Simulation summary

GGA-PBE run on tetragonal TiNiCuAl (space group P4mm, no. 99) (remark: without LO-TO splitting) finished: top optical phonon = 287 cm-1
GGA-PBE run on DyPdBi (space group F-43m) (remark: not the ground state) finished: energy of formation = -0.86 eV/atom
PET-MAD-S 1.6+D3(BJ) (machine-learned potential) run on trigonal InAl2N3 (space group P3m1, no. 156) finished: volume = 12.0 Å³/atom
r²SCAN run on monoclinic InAlAsBi (space group Pm, no. 6) finished: bulk modulus = 50 GPa
MACE-MPA-0 (machine-learned potential) run on tetragonal Ge3NbO8 (space group P-4m2, no. 115) (remark: without LO-TO splitting) finished: top optical phonon = 678 cm-1
GGA-PBE run on ScBi2GaO6 (space group R3) finished: volume = 13.4 Å³/atom
MACE-MPA-0 (machine-learned potential) run on tetragonal K5Sr2As3 (space group I4/mmm, no. 139) finished: volume = 35.9 Å³/atom
WC run on monoclinic MoCrSi2 (space group P2_1, no. 4), +1.6% biaxial strain in the (100) plane finished: density of states within about 0.2 eV of the Fermi level = 0.931 states/eV per atom